First-principles data

hybrid DFT (HSE06) predicts that Mg2CdO3 (P-3m1) (at 6 GPa) has a theoretical band gap of 3.84 eV.
evGW@r2SCAN gives Li3AgCl4 (R3m) (+2% biaxial (0001) strain at constant perpendicular cell length) a theoretical band gap of 6.00 eV.